Calculated properties

With hybrid DFT (HSE06), we obtain for CsCl-type ClRb a theoretical band gap of 6.50 eV. As measured, ClRb (rocksalt, Fm-3m) has a band gap of 8.2 eV (80 K, direct, Γ15(3/2)-Γ1 interband threshold, optical absorption).

With hybrid DFT (HSE06), we obtain for Na7Lu3Ti2O12 [P2] a magnetic moment of 0.00 μB/atom.

With DFT (r2SCAN), we obtain for Pt2SbSn [P-6m2] a r2SCAN plasma frequency of 6.28 eV, a r2SCAN square-wire resistivity ρ (w = 8 nm, T = 300 K) of 24.0 μΩ·cm, a ρph(77 K) from Ziman's formula with r2SCAN of 3.20 μΩ·cm, a r2SCAN phonon-limited TCR at 300 K of 0.343 % per K, a τ_Drude (300 K, r2SCAN) of 8.3 fs and a resistivity anisotropy ρ_max/ρ_min of 2.10.

Calculations on La4PtO5 [P-3m1] with DFT (r2SCAN) yield a calculated density of 7.57 g/cm3, an E_compound − E_competing phases of 44 meV per atom and a cohesive energy of 6.79 eV atom⁻¹.

Calculations on AcH3 [Fm-3m] with DFT (r2SCAN) yield a theoretical band gap of 1.09 eV.

Calculations on AlCaHSi [P3m1] (temperature: 300, bands: hse06, carriers: holes, doping: 19) with AMSET without the carriers' screening of phonons (r²SCAN's bands fitted to HSE06's, with spin-orbit coupling) yield an AMSET thermopower at 300 K for 10¹⁹ cm⁻³ hole doping of 175 μV K⁻¹, an AMSET power factor S²σ at optimal hole doping at 300 K of 4.7 μW/(cm K²) and a maximum p-type thermoelectric figure of merit at 300 K (assumed κL) of 0.12.

Calculations on I2Pb2Te [P3m1] (carriers: electrons) with full matrix elements in PBEsol, on HSE06's bands yield a full-matrix-element electron mobility of 180 cm² V⁻¹ s⁻¹.

Calculations on F4O12Te7 [P1] with hybrid DFT (HSE06) yield a theoretical min. direct gap of 4.57 eV and a theoretical energy gap including spin-orbit interaction of 4.26 eV.